Calculated properties

Q: What does PBEsol give for Pb3ZrTi2O9 (P4mm) (+2% biaxial strain in the (001) plane)?
A: The length of lattice vector a is 4.032 Å, the c-axis lattice parameter is 12.23 Å, the density ρ is 7.957 g/cm³, the average distance from each atom to its closest neighbor is 2.062 Å, the distance from titanium to the closest atom in its first coordination shell is 1.775 Å and the longest center-to-vertex distance in the Ti coordination polyhedron is 2.027 Å.

Q: What does LDA give for HfGeO4 (Cmmm)?
A: The hole effective mass (harmonic mean over directions) is 1.630 m_0.